Within WC, tantalum substituting for tin (Ta_Sn) in SnSr2O4 [P42/ncm] (1 in every 4 substituted) (remark: doubtful: it includes the strain energy of another functional's geometry) is found to have an energy of substitution of -3.6 eV.